* Ba2LaSbO6 in C2/m, (010) surface, 9.1 Å film: rev-vdW-DF2 calculated smallest direct gap 1.660 eV